Relaxed structures from a DFT study of Be on Al's site at the As core of the perfect 60° dislocation in AlAs (F-43m)

They can include metastable forms and reference structures, such as a clean host or a free molecule. Learned potentials proposed many of the starting structures, and made any amorphous part.

The defect in the dipole's cell (Al287As288Be, charge -1), relaxed in r2SCAN:
576
Lattice="18.933 -19.7561 -0.9002 22.6942 19.7561 0.4501 0 0 16.0645" pbc="T T T"
As 24.82 -0.435 -0.27
As 23.022 -3.708 -0.017
Al 18.324 -2.867 -0.028
Al 25.33 -2.869 -0.014
As 20.885 -6.993 0.148
Al 23.194 -6.173 0.12
As 16.084 -3.74 0.071
As 30.356 -3.427 0.148
As 20.667 -16.876 0.213
Al 23.049 -16.046 0.208
As 23.212 -13.573 0.231
Al 25.581 -12.787 0.24
As 25.626 -10.286 0.213
Al 20.946 -9.457 0.213
Al 27.972 -9.453 0.247
As 27.974 -6.925 0.177
Al 16.266 -6.182 0.219
Al 30.31 -5.998 0.237
Al 16.139 -16.054 0.272
As 16.292 -13.598 0.331
Al 18.599 -12.75 0.265
As 18.637 -10.29 0.265
As 11.117 -0.638 0.347
Al 14.072 -9.486 0.39
As 14.01 -7.06 0.397
Al 11.623 -3.008 0.418
Al 32.897 -2.764 0.448
As 11.783 -10.303 0.517
Al 9.461 -6.372 0.627
As 40.476 -0.438 0.615
Al 35.97 0.434 0.649
As 7.14 -7.06 0.736
As 33.576 -0.365 0.709
As 9.449 -3.992 0.755
As 36.523 2.854 0.787
Al 5.17 -2.828 0.892
Al 34.491 7.042 0.906
Al 32.188 3.948 0.954
As 32.171 6.347 1.009
As 5.765 -0.421 1.085
Al 1.223 0.446 1.056
Al 8.22 0.41 1.083
As 8.971 2.781 1.128
As 29.925 3.117 1.069
Al 29.845 10.286 1.112
Be 11.446 3.513 1.24
As 11.344 5.902 1.228
Al 27.58 7.083 1.178
As 13.671 9.442 1.238
As 27.542 9.504 1.204
As 25.327 6.188 1.298
Al 13.621 6.906 1.293
As 20.681 9.448 1.329
Al 16.012 10.268 1.307
Al 22.987 10.292 1.3
As 16.087 12.76 1.311
As 23.048 12.751 1.333
Al 25.354 13.614 1.291
As 16.24 2.848 1.423
Al 25.455 3.742 1.357
As 18.408 6.153 1.365
Al 20.714 6.983 1.356
Al 18.446 13.565 1.352
As 18.654 16.032 1.413
As 25.54 16.066 1.375
Al 21.032 16.884 1.419
As 14.402 -0.515 1.526
As 23.215 2.859 1.456
Al 18.543 3.684 1.452
Al 16.642 0.401 1.626
As 21.355 -0.439 1.713
As 28.264 -0.367 1.726
Al 23.617 0.421 1.698
As 19.515 -3.712 2.002
As 26.621 -3.657 2.037
Al 21.794 -2.878 1.962
Al 30.253 0.919 2.003
As 24.405 -6.98 2.142
Al 19.705 -6.167 2.148
Al 14.908 -2.895 2.057
Al 28.964 -2.766 2.088
Al 19.556 -16.038 2.228
Al 22.063 -12.747 2.238
As 22.112 -10.276 2.223
Al 24.445 -9.462 2.211
As 17.423 -7.01 2.227
Al 26.732 -6.141 2.163
As 17.22 -16.904 2.268
As 19.73 -13.576 2.266
As 29.129 -10.342 2.266
Al 17.495 -9.459 2.278
As 31.482 -6.892 2.271
Al 15.196 -12.741 2.352
As 15.208 -10.303 2.384
Al 12.864 -6.259 2.422
Al 33.862 -6.141 2.413
As 12.736 -3.844 2.413
Al 10.633 -9.531 2.546
As 34.032 -3.657 2.464
Al 36.469 -2.869 2.526
As 10.605 -7.13 2.61
As 37.025 -0.443 2.646
Al 39.403 0.422 2.631
Al 6.054 -6.209 2.766
Al 8.448 -3.09 2.797
Al 32.655 0.696 2.756
Al 35.52 3.784 2.814
As 6.135 -3.778 2.874
As 33.227 3.064 2.935
As 35.594 6.21 2.894
Al 31.033 7.11 3.038
As 9.016 -0.721 3.094
As 2.299 -0.41 3.058
Al 4.687 0.445 3.083
As 5.257 2.87 3.11
Al 7.718 3.605 3.086
Al 28.775 3.908 3.106
As 30.998 9.516 3.099
As 12.617 2.775 3.178
As 7.801 6.109 3.15
As 28.74 6.316 3.168
Al 10.19 6.867 3.178
Al 12.506 10.324 3.223
Al 26.412 10.319 3.228
As 14.879 6.123 3.317
Al 24.171 7.011 3.311
As 17.191 9.443 3.321
As 24.127 9.462 3.3
Al 19.519 10.268 3.337
As 26.443 12.756 3.283
Al 21.922 13.581 3.35
Al 13.105 0.338 3.407
As 26.607 2.907 3.368
Al 14.939 3.626 3.385
As 21.889 6.16 3.367
Al 17.202 6.96 3.36
As 19.592 12.737 3.356
As 22.131 16.04 3.418
Al 24.472 16.918 3.396
As 19.764 2.86 3.481
Al 22.041 3.703 3.452
As 17.878 -0.438 3.679
As 24.821 -0.435 3.746
Al 20.145 0.413 3.682
Al 27.044 0.493 3.689
As 23.022 -3.708 3.999
Al 18.325 -2.868 3.987
Al 25.33 -2.869 4.002
Al 23.194 -6.174 4.135
As 16.085 -3.741 4.083
As 20.671 -16.875 4.228
Al 23.053 -16.044 4.216
As 23.212 -13.572 4.245
Al 25.58 -12.786 4.246
As 25.626 -10.287 4.228
Al 20.946 -9.457 4.228
As 20.885 -6.993 4.163
As 27.975 -6.928 4.192
Al 16.266 -6.183 4.235
As 30.355 -3.428 4.164
Al 16.139 -16.054 4.288
As 16.293 -13.598 4.347
Al 18.599 -12.75 4.281
As 18.637 -10.29 4.281
Al 27.971 -9.457 4.255
Al 30.31 -5.999 4.252
Al 14.072 -9.485 4.406
As 14.01 -7.059 4.413
Al 11.624 -2.994 4.437
As 11.12 -0.618 4.36
As 11.783 -10.303 4.533
Al 32.896 -2.765 4.464
Al 9.463 -6.366 4.642
As 40.478 -0.438 4.63
As 33.574 -0.365 4.725
Al 35.969 0.434 4.665
As 7.142 -7.057 4.751
As 9.451 -3.984 4.769
As 36.523 2.854 4.804
Al 5.168 -2.835 4.905
Al 34.491 7.043 4.922
Al 32.188 3.948 4.971
As 32.172 6.347 5.025
As 5.75 -0.425 5.098
Al 8.201 0.35 5.09
Al 1.224 0.447 5.07
As 8.864 2.762 5.136
As 29.925 3.117 5.086
Al 29.846 10.288 5.128
Al 11.384 3.45 5.208
As 11.333 6.004 5.237
Al 27.581 7.084 5.194
As 27.543 9.506 5.22
As 25.328 6.189 5.314
Al 13.659 6.923 5.303
As 20.681 9.447 5.344
As 13.673 9.451 5.253
Al 16.016 10.272 5.321
Al 22.987 10.291 5.316
As 16.088 12.762 5.326
As 23.047 12.75 5.348
Al 25.354 13.612 5.306
As 16.24 2.843 5.431
Al 25.455 3.743 5.374
As 18.408 6.152 5.379
Al 20.715 6.983 5.372
Al 18.447 13.566 5.367
As 18.655 16.033 5.429
As 25.538 16.065 5.39
Al 21.033 16.884 5.435
As 14.401 -0.517 5.526
As 23.215 2.859 5.472
Al 18.546 3.683 5.465
Al 16.644 0.394 5.641
As 21.356 -0.439 5.728
As 28.264 -0.367 5.742
Al 23.617 0.421 5.714
As 19.516 -3.713 6.018
Al 21.795 -2.878 5.978
Al 30.252 0.92 6.021
As 26.621 -3.658 6.053
Al 14.91 -2.898 6.069
Al 28.964 -2.767 6.105
Al 19.558 -16.038 6.244
As 22.112 -10.276 6.239
Al 24.445 -9.463 6.227
As 17.424 -7.01 6.242
As 24.405 -6.981 6.158
Al 19.706 -6.168 6.164
Al 26.733 -6.143 6.178
As 17.222 -16.904 6.284
As 19.73 -13.576 6.282
Al 22.063 -12.747 6.254
As 29.126 -10.331 6.286
Al 17.495 -9.46 6.294
As 31.482 -6.892 6.288
Al 15.196 -12.741 6.368
As 15.208 -10.303 6.4
Al 12.864 -6.258 6.437
Al 33.863 -6.141 6.429
As 12.736 -3.841 6.428
As 34.032 -3.657 6.48
Al 36.469 -2.869 6.542
Al 10.633 -9.529 6.562
As 10.604 -7.128 6.625
Al 39.403 0.422 6.647
As 37.025 -0.443 6.662
Al 6.053 -6.211 6.782
Al 8.448 -3.099 6.815
Al 32.654 0.696 6.773
Al 35.52 3.784 6.831
As 6.133 -3.779 6.89
As 35.594 6.21 6.91
As 33.227 3.064 6.951
As 9.015 -0.728 7.118
As 2.297 -0.41 7.074
Al 4.684 0.442 7.102
As 5.249 2.872 7.128
Al 7.692 3.622 7.143
Al 28.775 3.908 7.122
Al 31.032 7.111 7.054
As 30.998 9.517 7.115
As 7.793 6.117 7.169
As 28.74 6.316 7.184
Al 10.17 6.891 7.227
Al 12.509 10.326 7.243
Al 26.412 10.319 7.244
As 12.661 2.732 7.291
As 14.883 6.127 7.337
Al 24.171 7.011 7.327
As 17.192 9.444 7.338
As 24.127 9.462 7.316
As 26.443 12.755 7.299
Al 13.131 0.272 7.444
As 26.607 2.907 7.384
Al 14.986 3.635 7.406
As 21.889 6.16 7.383
Al 17.21 6.963 7.376
Al 19.521 10.269 7.353
As 19.592 12.737 7.372
Al 21.922 13.581 7.366
As 22.131 16.04 7.434
Al 24.471 16.918 7.412
As 19.763 2.86 7.496
Al 22.042 3.702 7.468
As 17.879 -0.44 7.694
Al 20.146 0.413 7.698
Al 27.044 0.493 7.705
As 24.821 -0.435 7.762
As 23.022 -3.708 8.015
Al 18.326 -2.87 8.004
Al 25.33 -2.87 8.018
As 16.085 -3.742 8.098
As 20.669 -16.875 8.245
Al 23.049 -16.042 8.24
As 25.625 -10.285 8.246
Al 20.946 -9.457 8.245
As 20.885 -6.993 8.18
As 27.974 -6.925 8.209
Al 23.195 -6.174 8.152
As 30.356 -3.428 8.181
Al 16.139 -16.054 8.304
As 23.21 -13.571 8.263
Al 25.575 -12.782 8.273
Al 18.6 -12.749 8.298
As 18.638 -10.29 8.297
Al 27.969 -9.451 8.279
Al 16.266 -6.184 8.25
Al 30.31 -5.999 8.269
As 16.293 -13.598 8.363
Al 14.072 -9.485 8.421
As 14.009 -7.059 8.428
As 11.118 -0.626 8.386
As 11.783 -10.302 8.549
Al 11.623 -3.004 8.457
Al 32.897 -2.764 8.481
As 40.477 -0.438 8.647
Al 9.462 -6.371 8.659
As 33.576 -0.365 8.741
Al 35.97 0.434 8.681
As 7.141 -7.059 8.768
As 9.449 -3.989 8.788
As 36.524 2.854 8.82
Al 5.167 -2.838 8.922
Al 34.491 7.043 8.938
Al 32.188 3.948 8.987
As 32.171 6.347 9.041
As 5.747 -0.426 9.117
Al 8.193 0.342 9.113
Al 1.223 0.446 9.088
As 29.925 3.117 9.101
Al 29.845 10.287 9.144
As 8.859 2.759 9.165
Al 27.58 7.083 9.21
As 27.543 9.505 9.236
Al 11.367 3.455 9.282
As 11.333 6.006 9.261
As 25.327 6.188 9.33
Al 13.663 6.926 9.327
As 13.673 9.452 9.271
Al 16.018 10.272 9.339
Al 22.987 10.291 9.332
As 16.088 12.763 9.343
Al 25.354 13.612 9.323
Al 25.455 3.742 9.39
As 18.409 6.152 9.397
Al 20.717 6.983 9.389
As 20.681 9.448 9.361
As 23.047 12.75 9.365
Al 18.448 13.566 9.384
As 18.655 16.033 9.446
As 25.537 16.064 9.406
As 16.247 2.843 9.457
As 23.214 2.859 9.489
Al 18.553 3.684 9.484
Al 21.033 16.884 9.451
As 14.41 -0.523 9.56
As 21.355 -0.439 9.745
Al 16.653 0.392 9.66
Al 23.617 0.421 9.73
As 28.265 -0.367 9.758
As 19.515 -3.713 10.035
Al 21.795 -2.878 9.994
Al 30.253 0.919 10.035
As 26.621 -3.658 10.069
Al 14.913 -2.907 10.09
Al 28.964 -2.767 10.121
Al 24.445 -9.463 10.247
As 24.405 -6.981 10.175
Al 19.706 -6.168 10.18
Al 26.733 -6.142 10.197
As 17.221 -16.903 10.3
Al 19.557 -16.037 10.262
As 19.73 -13.576 10.299
Al 22.063 -12.746 10.274
As 22.112 -10.276 10.256
As 29.126 -10.331 10.305
Al 17.495 -9.459 10.31
As 17.423 -7.009 10.26
As 31.482 -6.891 10.304
Al 15.196 -12.741 10.384
As 15.208 -10.304 10.415
Al 33.863 -6.141 10.446
As 12.736 -3.845 10.447
Al 12.864 -6.261 10.453
As 34.032 -3.656 10.496
Al 10.633 -9.531 10.578
As 10.604 -7.13 10.643
Al 36.469 -2.869 10.558
As 37.025 -0.443 10.678
Al 39.403 0.422 10.664
Al 6.053 -6.212 10.799
Al 8.446 -3.1 10.835
Al 32.655 0.696 10.788
Al 35.52 3.784 10.846
As 6.132 -3.78 10.908
As 35.594 6.21 10.926
As 33.227 3.064 10.967
As 9.012 -0.731 11.138
As 2.298 -0.41 11.091
Al 4.684 0.442 11.125
As 5.249 2.871 11.147
Al 28.775 3.908 11.138
Al 31.032 7.11 11.071
As 30.998 9.516 11.132
Al 7.692 3.621 11.181
As 7.793 6.117 11.189
As 28.74 6.316 11.201
As 12.66 2.733 11.338
Al 10.17 6.891 11.26
Al 24.171 7.011 11.343
As 24.126 9.461 11.332
Al 12.509 10.326 11.263
Al 26.412 10.318 11.26
As 26.442 12.755 11.315
As 26.607 2.907 11.4
Al 14.986 3.637 11.432
As 14.883 6.128 11.358
As 21.889 6.16 11.4
Al 17.21 6.964 11.395
As 17.192 9.445 11.355
Al 19.521 10.269 11.37
As 19.592 12.738 11.389
Al 21.922 13.581 11.382
Al 24.471 16.918 11.429
Al 13.134 0.273 11.476
As 19.763 2.86 11.517
Al 22.042 3.703 11.485
As 22.131 16.04 11.45
As 17.878 -0.439 11.715
Al 20.146 0.413 11.716
Al 27.044 0.493 11.721
As 24.821 -0.435 11.778
As 23.022 -3.708 12.031
Al 18.326 -2.869 12.021
Al 25.33 -2.869 12.034
As 16.084 -3.739 12.122
As 20.884 -6.993 12.196
As 27.975 -6.928 12.227
Al 23.194 -6.174 12.168
As 30.356 -3.428 12.197
As 20.669 -16.875 12.262
Al 16.139 -16.053 12.32
Al 23.05 -16.044 12.262
As 23.212 -13.572 12.281
Al 25.58 -12.786 12.3
Al 18.599 -12.749 12.314
As 18.637 -10.29 12.313
As 25.626 -10.287 12.264
Al 20.946 -9.457 12.262
Al 27.971 -9.457 12.303
Al 16.266 -6.182 12.269
Al 30.31 -5.999 12.287
As 16.292 -13.598 12.379
Al 14.073 -9.487 12.437
As 14.011 -7.062 12.443
As 11.116 -0.629 12.404
Al 11.621 -3.007 12.475
Al 32.896 -2.764 12.497
As 11.783 -10.304 12.565
Al 9.461 -6.371 12.677
As 40.478 -0.438 12.663
Al 35.969 0.434 12.697
As 7.141 -7.059 12.785
As 9.447 -3.989 12.807
As 33.574 -0.365 12.757
As 36.523 2.854 12.835
Al 5.167 -2.836 12.941
Al 32.188 3.947 13.003
Al 34.491 7.042 12.954
As 5.749 -0.426 13.135
Al 8.2 0.347 13.137
Al 1.224 0.446 13.106
As 29.925 3.117 13.118
As 32.171 6.346 13.057
As 8.863 2.76 13.193
Al 27.58 7.083 13.227
Al 29.845 10.287 13.16
As 11.333 6.004 13.285
As 25.327 6.188 13.346
As 13.673 9.452 13.289
As 27.543 9.505 13.252
Al 22.987 10.291 13.349
Al 25.353 13.612 13.339
Al 11.384 3.449 13.356
Al 25.455 3.742 13.406
As 18.409 6.153 13.415
Al 13.659 6.924 13.351
Al 20.715 6.983 13.405
As 20.681 9.448 13.377
Al 16.017 10.272 13.357
As 16.088 12.763 13.359
As 23.047 12.75 13.381
Al 18.447 13.567 13.4
As 25.537 16.064 13.423
As 16.239 2.848 13.482
As 23.215 2.859 13.505
Al 18.545 3.685 13.504
As 18.655 16.033 13.462
Al 21.033 16.884 13.468
As 14.398 -0.508 13.594
Al 16.645 0.398 13.677
Al 23.617 0.421 13.746
As 21.356 -0.439 13.762
As 28.264 -0.367 13.774
Al 21.795 -2.878 14.01
As 19.516 -3.713 14.052
As 26.621 -3.657 14.085
Al 14.908 -2.896 14.111
Al 28.964 -2.766 14.137
Al 30.252 0.92 14.054
As 24.405 -6.98 14.191
Al 19.705 -6.168 14.197
Al 26.733 -6.141 14.212
As 17.22 -16.904 14.316
Al 19.556 -16.038 14.278
As 19.729 -13.576 14.315
Al 22.063 -12.747 14.29
As 22.112 -10.276 14.272
As 29.129 -10.343 14.324
Al 17.495 -9.459 14.327
Al 24.445 -9.462 14.263
As 17.423 -7.009 14.276
As 31.482 -6.892 14.321
Al 15.196 -12.741 14.401
As 15.208 -10.303 14.432
Al 12.865 -6.265 14.468
Al 33.862 -6.141 14.463
As 12.739 -3.851 14.46
As 34.032 -3.657 14.513
Al 10.633 -9.532 14.594
Al 36.469 -2.869 14.574
As 10.604 -7.131 14.658
As 37.025 -0.443 14.694
Al 39.403 0.422 14.679
Al 6.052 -6.211 14.815
Al 32.655 0.696 14.805
As 6.131 -3.78 14.925
Al 8.443 -3.095 14.854
Al 35.52 3.784 14.863
As 35.594 6.21 14.942
As 33.227 3.064 14.983
As 2.299 -0.41 15.108
Al 4.687 0.445 15.145
Al 31.032 7.11 15.087
As 30.998 9.516 15.148
As 9.004 -0.728 15.165
As 5.253 2.87 15.164
Al 7.712 3.604 15.235
Al 28.775 3.908 15.154
As 7.801 6.109 15.207
As 28.74 6.316 15.217
Al 10.19 6.867 15.308
As 24.126 9.461 15.349
Al 12.506 10.324 15.282
Al 26.411 10.318 15.276
As 26.442 12.755 15.331
As 26.608 2.907 15.416
Al 14.938 3.629 15.448
As 14.88 6.126 15.376
As 21.889 6.16 15.416
Al 17.203 6.962 15.411
Al 24.171 7.011 15.359
As 17.192 9.444 15.371
Al 19.519 10.269 15.386
As 19.592 12.738 15.405
Al 21.922 13.581 15.399
Al 24.472 16.918 15.446
Al 13.11 0.334 15.496
As 12.605 2.78 15.452
As 19.763 2.861 15.532
Al 22.041 3.703 15.501
As 22.131 16.04 15.467
As 17.878 -0.437 15.729
Al 20.145 0.414 15.731
Al 27.044 0.493 15.737
